DFT results

With PBE+D3(BJ), we obtain for 1T-SnSe2 (P-3m1) (+0.5% uniaxial strain along [1-100]) a softest optical mode frequency at q = 0 (negative if unstable) of 124.4 cm^-1.
Calculations on Y2O2Se (P-3m1) (-1% uniaxial strain along [0001]) with PBE yield a softest optical mode frequency at q = 0 (negative if unstable) of 134.9 cm^-1 and an average electronic part of the relative permittivity of 5.527.
Calculations on the indium gallium arsenide InGaAs2 (P3m1) with GFN1-xTB (tight binding) yield a softest optical mode frequency at q = 0 (negative if unstable) of 11.80 cm^-1.
With PBE, we obtain for RuAl2 (I4/mmm) (+2% uniaxial strain along [100], other dimensions held) a softest optical mode frequency at q = 0 (negative if unstable) of 236.1 cm^-1.
Calculations on PdHf2 (Fm-3m) (on the lattice of PdAl2) with PBE yield a softest optical mode frequency at q = 0 (negative if unstable) of 188.5 cm^-1.
Calculations on GeTi3O8 (P312) (-3% uniaxial strain along [0001]) with GFN1-xTB (tight binding) yield a softest optical mode frequency at q = 0 (negative if unstable) of -65.46 cm^-1.
Calculations on GeSiC2 (P3m1) (+3.6% biaxial strain in the (11-20) plane) with PBE yield a softest optical mode frequency at q = 0 (negative if unstable) of 203.1 cm^-1.
With PBE+D3(BJ), we obtain for the zinc tin oxide ZnSnO2 (P4mm) a softest optical mode frequency at q = 0 (negative if unstable) of 144.5 cm^-1.
With PET-MAD-S 1.6 (machine-learned potential), we obtain for Ga3Al3P5As (Pmm2) a softest optical mode frequency at q = 0 (negative if unstable) of 69.19 cm^-1.
Calculations on the indium gallium nitride In3GaN4 (Pm) with r2SCAN yield a softest optical mode frequency at q = 0 (negative if unstable) of 86.22 cm^-1.
With PBE+D3(BJ), we obtain for Mo2Se3Te (P-3m1) a softest optical mode frequency at q = 0 (negative if unstable) of 19.19 cm^-1.
Calculations on the vanadium niobium nitride VNbN2 (P3m1) with MACE-MPA-0 (machine-learned potential) (remark: doubtful: it relaxed to a cell whose proportions differ from the given one's by over 8%) yield a softest optical mode frequency at q = 0 (negative if unstable) of 107.7 cm^-1.
With SevenNet-l3i5 (machine-learned potential), we obtain for SiZrO4 (I-4m2) (-3.6% biaxial strain in the (001) plane, other dimensions held) a softest optical mode frequency at q = 0 (negative if unstable) of 100.5 cm^-1.
With PBEsol, we obtain for intermetallic Co2PtNi (P4/mmm) a softest optical mode frequency at q = 0 (negative if unstable) of 139.5 cm^-1.
With PET-MAD-S 1.6 (machine-learned potential), we obtain for CaB6 (Pm-3m) (on the lattice of LaB6) a softest optical mode frequency at q = 0 (negative if unstable) of 156.9 cm^-1.
Calculations on the cesium lead chloride CsPbCl3 (R3m) (-1% biaxial strain in the (0001) plane) with SevenNet-l3i5 (machine-learned potential) (remark: doubtful) yield a softest optical mode frequency at q = 0 (negative if unstable) of 15.92 cm^-1.
Calculations on ThZnSe3 (Cmcm) with SevenNet-l3i5 (machine-learned potential) yield a softest optical mode frequency at q = 0 (negative if unstable) of -76.77 cm^-1.
Calculations on PbSnSSe (Pmm2) (-2.25% biaxial strain in the (001) plane) with LDA yield a softest optical mode frequency at q = 0 (negative if unstable) of 46.30 cm^-1.
Calculations on MgAl2HfO6 (R32) with MACE-MPA-0+D3(BJ) (machine-learned potential) yield a softest optical mode frequency at q = 0 (negative if unstable) of -192.0 cm^-1.
Calculations on the scandium yttrium nitride ScYN2 (P4/mmm) with RPBE yield a softest optical mode frequency at q = 0 (negative if unstable) of -163.7 cm^-1.
Calculations on NiPS3 (C2/m) (+1.5% biaxial strain in the (001) plane) with rVV10 yield a softest optical mode frequency at q = 0 (negative if unstable) of 103.5 cm^-1.
With PET-MAD-S 1.6 (machine-learned potential), we obtain for ZrTiO4 (P-4m2) a softest optical mode frequency at q = 0 (negative if unstable) of -157.5 cm^-1.
Calculations on intermetallic Fe7Co (C2/m) with MACE-MPA-0 (machine-learned potential) yield a softest optical mode frequency at q = 0 (negative if unstable) of 117.0 cm^-1.
Calculations on intermetallic TiAl (P-6m2) with PBE yield a softest optical mode frequency at q = 0 (negative if unstable) of 179.3 cm^-1.
Calculations on a two-dimensional (2D) nanosheet of manganese chloride MnCl2 with PBE yield a softest optical mode frequency at q = 0 (negative if unstable) of 127.5 cm^-1.
Calculations on In2Ga2SbAs3 (R3m) with PET-OMat-S (machine-learned potential) yield a softest optical mode frequency at q = 0 (negative if unstable) of 32.59 cm^-1.
Calculations on MoSSe (P63mc) (+1.6% biaxial strain in the (0001) plane) with PBE+D3(BJ) yield a softest optical mode frequency at q = 0 (negative if unstable) of 32.12 cm^-1.
With PBE+D3(BJ), we obtain for MoSeTe (P-6m2) (+2.25% uniaxial strain along [1-100], other dimensions held) a softest optical mode frequency at q = 0 (negative if unstable) of 29.17 cm^-1.
Calculations on α-cristobalite GeO2 (P41212) (+1.2% biaxial strain in the (001) plane) with PBEsol yield a softest optical mode frequency at q = 0 (negative if unstable) of 64.90 cm^-1.
Calculations on the cesium lithium gallium bromide Cs2LiGaBr6 (P4/mmm) with SevenNet-l3i5 (machine-learned potential) yield a softest optical mode frequency at q = 0 (negative if unstable) of -97.40 cm^-1.
With PBE, we obtain for Hg4S2SeTe (P3m1) (on the lattice of Cd4S2SeTe) a softest optical mode frequency at q = 0 (negative if unstable) of 13.39 cm^-1.
With PBEsol, we obtain for the hafnium zirconium oxide HfZrO4 (P-4m2) (-0.8% biaxial strain in the (110) plane) a softest optical mode frequency at q = 0 (negative if unstable) of 109.2 cm^-1 and an average electronic part of the relative permittivity of 5.385.